Calculated properties

According to WC, rock-salt TiC [Fm-3m] has a N(E) within ~0.2 eV of E_F of 0.152 states/eV per atom and an average Fermi velocity of 5.619 10⁵ m/s. At the rev-vdW-DF2 level, hexagonal NbMoS₄ [P6̄m2] (uniaxial strain ∥ [112̄0]: +1.5%) shows a N(E) within ~0.2 eV of E_F of 0.448 states/eV per atom, a total energy per atom referenced to zero strain of 2.281 meV atom⁻¹ and a uniaxial stress σ (positive in tension) of 2.502 GPa.